formula, space group, case, functional, remark, result
interstitial Cl in amorphous In-Zn oxide (In:Zn = 2:1), -, "charge -1, as a chloride ion, with Cl bonded to Zn at 2.35 Å, In at 2.48 Å", r²SCAN, a learned potential made the glass, highest harmonic frequency from a partial Hessian of the defect atoms only 261 cm^-1; QTAIM charge of that Cl atom -0.65 e
CaZn5, P6/mmm, "(10-11) top surface, current in that plane and perpendicular to [-12-10], single crystal with fully diffuse surfaces", r²SCAN + a Boltzmann size-effect model, not checked against measurements; its bulk resistivity comes from a calculation that missed its lab check, square-wire resistivity at 295 K and 5 nm linewidth 42.8 μΩ·cm; square-wire resistivity at 295 K and 10 nm linewidth 26.9 μΩ·cm; square-wire resistivity at 295 K and 20 nm linewidth 19.0 μΩ·cm